Calculated properties

* hydroxylated monoclinic HfO2(001), with 7.6 bridging OH per nm², surface Hf atom (bonded to 6 O, and to F of the adsorbate; 1.2 Å below the adsorbate-free surface's top heavy atom) beside intact adsorbed BF3, coverage 0.95 per nm²: HSE06 ΔSCF on r²SCAN+rVV10 geometries (remark: its lab check passed, but had no case like this; less sure for a transition metal in a compound) core-level Hf 4f7/2 binding-energy shift (relative to the substrate's own line) 0.49 eV